{"formula": "an O vacancy with added N near the interface of amorphous SiO2 on amorphous InGaZnO4", "case": "3.1 Å into the amorphous InGaZnO4 from interface 2", "xc": "TASK", "remark": "one site in one model; a metastable level in HSE06; the glass itself may hold the carrier; includes a wider rearrangement of the stack; the same calculation in HSE06 missed its lab check", "(+3/+2) charge transition level above the VBM of amorphous InGaZnO₄ [eV]": 0.81}
{"formula": "substitutional Si on an Ga site near the amorphous Al₂O₃/amorphous InGaZnO₄ interface", "case": "a-InGaZnO₄ side, 0.3 Å from interface 2, site with 5 O nearest neighbors", "xc": "TASK", "remark": "one site in one model; one charge is only metastable; the glass itself may hold the carrier; not converged with the cell's size; the same calculation in HSE06 missed its lab check", "(+2/+1) charge transition level above the VBM of amorphous InGaZnO₄ [eV]": -0.08}